Computed values

formula	case	functional	remark	log10 of the uptake rate ratio, surface-oxidized Co versus SiO2, 150 °C	log10 of the uptake rate ratio, surface-oxidized Co versus SiO2, 250 °C	log10 of the uptake rate ratio, surface-oxidized Co versus SiO2, 350 °C
wurtzite CoO(0001) with 5.7 bridging OH per nm² (a model of cobalt's native oxide) versus amorphous SiO2 with 4.1 OH per nm²	initial uptake of bis(cyclopentadienyl)ruthenium with no inhibitor, precursor at 10 Pa	transition-state theory on HSE06-D3(BJ)//r2SCAN+rVV10 (no better than guessing on published processes)	r2SCAN+rVV10 missed its lab check on sticking probabilities; first steps on ideal surfaces, not a film's selectivity; one patch of a glass that a learned potential made; the slab has a lower form; this approach missed its lab check on selectivity; uptake on oxidised Co is rough	10.9	8.6	7.2